First-principles data

1. BaSrCd₂As₄O₁₄ (space group P1): MACE-MPA-0 (machine-learned potential) E_form -1.83 eV per atom
2. ScInGa2O6 (space group P-3m1): SevenNet-0 (machine-learned potential) E_form -2.24 eV per atom
3. Zn3SeTe2 (space group P3m1): PET-MAD-S 1.6 (machine-learned potential) E_form -0.66 eV per atom
4. ZrWC₂ (space group P6̄m2): MACE-MPA-0 (machine-learned potential) E_form -0.20 eV per atom
5. Bi₃SbTe₆ (space group Pm), 2D form, 1 layer: PBEsol+D3(BJ) (remark: doubtful: it includes the strain energy of another functional's geometry) E_form -0.02 eV per atom
6. Fe4MnCo2Pt (space group P4/mmm): DFT-r2SCAN E_form -0.13 eV per atom
7. TiW₄ (space group R3̄m): PET-OMat-S (machine-learned potential) E_form -0.09 eV per atom
8. YAl₂InN₄ (space group Cmmm): PW91 E_form -0.88 eV per atom
9. Sn3SSe5 (space group R3): PET-MAD-S 1.6+D3(BJ) (machine-learned potential) E_form -0.46 eV per atom
10. alpha-trisilicon tetranitride (space group P31c): SevenNet-l3i5 (machine-learned potential) E_form -1.14 eV per atom [lab value: formation enthalpy -828.9 kJ/mol (α)]
11. Fe4Pt2NiPdB4 (space group Amm2): PET-OMat-S (machine-learned potential) E_form -0.12 eV per atom
12. Cd₃TeS₂ (space group Cmc2₁): DFT-PBEsol E_form -0.53 eV per atom
13. MoReS₃Se (space group Pm): PBE+D3(BJ) E_form -0.63 eV per atom
14. AgCu (space group P3m1): PET-OMat-S (machine-learned potential) E_form 0.10 eV per atom
15. W3PdGe2Si3 (space group Fmm2): PET-MAD-S 1.6 (machine-learned potential) E_form 0.06 eV per atom
16. InGa3Te4 (space group I422): MACE-MPA-0 (machine-learned potential) E_form -0.31 eV per atom
17. SiSn (space group Amm2): DFT-PBEsol E_form 0.12 eV per atom
18. PdNiGeSi (space group Pmm2): DFT-r2SCAN (remark: doubtful: it includes the strain energy of another functional's geometry) E_form -0.27 eV per atom
19. TiNbO₄ (space group Pc): DFT-r2SCAN (remark: doubtful: it includes the strain energy of another functional's geometry) E_form -3.03 eV per atom
20. TiSnSe₄ (space group P2/m): optB88-vdW E_form -0.69 eV per atom
21. InGa₄P₅ (space group Imm2): PET-OMAD-S (machine-learned potential) E_form -0.35 eV per atom
22. TaNiSi (space group F-43m): DFT-PBEsol E_form -0.37 eV per atom
23. TaNbO₅ (space group Pmc2₁): DFT-PBEsol E_form -2.75 eV per atom
24. ZnSiTe₃ (space group R3m), 2D form, 1 layer: rev-vdW-DF2 E_form 0.04 eV per atom
25. GeHf3Si2N8 (space group Pm): DFT-PBEsol (remark: doubtful) E_form -1.05 eV per atom
26. Sb₄S₃Se₃ (space group Pm): DFT (LDA) (remark: doubtful: it includes the strain energy of another functional's geometry) E_form -0.29 eV per atom
27. MnFeAlGaF₁₀ (space group Cm): DFT-PBE E_form -2.64 eV per atom
28. Ag2Cd (space group P63/mmc): DFT-PBE E_form 0.03 eV per atom
29. Hf₂TiSnS₈ (space group P2/m), 2D form, 1 layer: PBE+D3(BJ) E_form -1.20 eV per atom
30. Li₂BiNbO₆ (space group C2/m): DFT-PBEsol E_form -1.93 eV per atom
31. monoclinic AlGaO₃: DFT (LDA) E_form -2.74 eV per atom
32. HfZr₃NbN₅ (space group Imm2): DFT (LDA) (remark: doubtful: it includes the strain energy of another functional's geometry) E_form -2.01 eV per atom